compound & space group & functional & remark & ΔE$_{mix}$ vs. Fm$\bar{3}$m IrSn$_2$ and Fm$\bar{3}$m IrPb$_2$ [meV/atom] \\
\hline
cubic Ir$_2$SnPb$_3$ & Pn$\bar{3}$m, cubic & LDA (VWN) & doubtful: it includes the strain energy of another functional's geometry & 20.58 \\